Task: estimate the HSE06 result for tetragonal Cu$_2$Zn$_3$V [P4/mmm, No. 123].
Answer: energy of formation -0.1 eV/atom

Task: estimate the PET-OMat-S (machine-learned potential) result for tetragonal RuNi$_2$Nb$_2$Ti [I4/mmm, No. 139].
Answer: energy of formation -0.3 eV/atom

Task: estimate the MS0 result for orthorhombic Ru$_2$Mn$_2$YLaP$_4$ [C222, No. 21].
Answer: energy of formation -0.8 eV/atom

Q: What does HSE06 give for orthorhombic CaBa$_2$O$_3$ [Immm, No. 71]?
A: The energy of formation is -2.7 eV/atom.

Task: estimate the PBEsol result for SrLaFe2O6 [Fm-3m].
Answer: energy of formation -2.3 eV/atom

Q: What does PET-OMat-S (machine-learned potential) give for tetragonal GaMgPt$_2$ [P4/mmm, No. 123]?
A: The energy of formation is -0.7 eV/atom.

Task: estimate the r²SCAN result for Hg4SeS3 [Amm2].
Answer: energy of formation -0.2 eV/atom

Q: What does r²SCAN give for orthorhombic Cs$_2$SiP$_2$ [Ibam, No. 72]?
A: The energy of formation is -0.6 eV/atom.

Task: estimate the TM result for chalcopyrite zinc germanium phosphide [I$\bar{4}$2d, No. 122].
Answer: energy of formation -0.2 eV/atom
Measurements on it find a formation enthalpy of -96.7 kJ/mol, or -0.251 eV/atom.

Task: estimate the HSE06 result for tetragonal CoTi$_5$ [P4/mmm, No. 123].
Answer: energy of formation -0.1 eV/atom

Q: What does HSE06 give for rhombohedral ScRbK$_2$I$_6$ [R3, No. 146] (remark: doubtful: it includes the strain energy of another functional's geometry)?
A: The energy of formation is -1.6 eV/atom.

Task: estimate the HSE06 result for cubic AlCu$_2$Ti [F$\bar{4}$3m, No. 216].
Answer: energy of formation -0.1 eV/atom